Calculated properties

[r2SCAN, with independent particles] Mn (Im-3m, no. 229): 248 nm k value of the film = 2.95, refractive index n of the film at 248 nm = 1.92
[r2SCAN+U with the gap of HSE06, with independent particles] Nd3FeO6 (Cmc21, no. 36): 248 nm k value of the film = 0.21, refractive index n of the film at 248 nm = 2.50
[r2SCAN with the gap of HSE06, with independent particles] BiMoAsO6 (C2, no. 5): 248 nm k value of the film = 0.48, refractive index n of the film at 248 nm = 2.75
[r2SCAN, with independent particles] Y2Cu2Tl (Cmmm, no. 65): 248 nm k value of the film = 2.13, refractive index n of the film at 248 nm = 1.44